the aqueous conversion of [BiCl4(H2O)2]⁻ (octahedral, singlet) to [BiCl4(H2O)]⁻ (square pyramidal, singlet) (balanced by liquid water) was studied in PBE0-D3(BJ)/SMD//B3LYP-D4 with no outer waters (remark: not checked against measurements), where its standard Gibbs energy change at 25 °C equals -7.0 kJ/mol.
Within ωB97M-V/SMD//B3LYP-D4 with no outer waters, the aqueous conversion of [Bi(H2O2)(OH)(H2O)4]²⁺ (distorted pentagonal pyramidal, singlet, ligand bound by 1 OH, protonated at O and coordinated O) to [Bi(HO2)(H2O)7]²⁺ (dodecahedral, singlet, ligand bound by 1 O, protonated at O) (balanced by liquid water; ligand, in any protonation state: peroxide) (remark: not checked against measurements) is found to have a standard Gibbs energy change at 25 °C of 8.9 kJ/mol.
the aqueous conversion of [Zn(C2H8N2)(H2O)4]²⁺ (octahedral, singlet, ligand bound by 2 amine N) to [Zn(C2H8N2)(H2O)3]²⁺ (trigonal bipyramidal, singlet, ligand bound by 2 amine N) (balanced by liquid water; ligand, in any protonation state: ethylenediamine) was studied in ωB97M-V/SMD//B3LYP-D4 with 12 explicit outer waters and a learned potential's vibrations (remark: not checked against measurements; unsure by about 10 kJ/mol), where its standard Gibbs energy change at 25 °C equals 17.0 kJ/mol.
Within PBE0-D3(BJ)/SMD//B3LYP-D4 with no outer waters, the aqueous conversion of [TiO(C2H3O2)(OH)3(H2O)]²⁻ (distorted octahedral, singlet, ligand bound by 1 carboxyl O) to [Ti(C2H3O2)(OH)5]²⁻ (octahedral, singlet, ligand bound by 1 carboxyl O) (balanced by liquid water; ligand, in any protonation state: acetate) (remark: not checked against measurements) is found to have a standard Gibbs energy change at 25 °C of 5.4 kJ/mol.